DFT results

| Formula | Space group | Case | Functional | Result |
|---|---|---|---|---|
| Ta$_3$NbV$_6$Si$_6$ | Amm2 | - | PBEsol | density of states within about 0.4 eV of the Fermi energy 0.673 states/eV per atom |
| NbCrN | P4/nmm | (101) surface, 11.1 Å film | PBEsol | γ$_{surf}$ 3.6 J/m² |